{"formula": "SmCuSn (10-10) surface", "sg": "P63mc", "case": "outermost layer half a layer of Sm, subsurface CuSn", "xc": "r²SCAN", "vertical relaxation of surface samarium (negative towards the centre of the slab) [Å]": -0.33}
{"formula": "Ba2CaAl2P4", "sg": "C2/m", "case": "Si_{Al} defect", "xc": "r²SCAN+rVV10 with HSE06 band edges", "(1+/0) donor level above the valence band [eV]": 1.00, "(1+/0) donor level below the conduction band [eV]": 0.02}